DFT results

Calculations on an O atom (bonded to 2 Ga and 1 Zn; 2.70 Å from the defect) at an O vacancy holding one H (charge +1; as H on metal; the missing O was bonded to 2 In, 1 Ga and 1 Zn; nearest metals In at 2.0 Å, Zn at 2.2 Å, In at 2.8 Å, Ga at 3.3 Å and Ga at 3.5 Å) in amorphous InGaZnO4 (cooled at 270 K/ps) with r2SCAN meta-GGA (remark: such values missed their lab check; a learned potential made the glass; includes a lasting rearrangement of the glass) yield a ¹⁷O quadrupole coupling constant (C_Q) of 5.19 MHz and an electric field gradient asymmetry parameter of 0.39.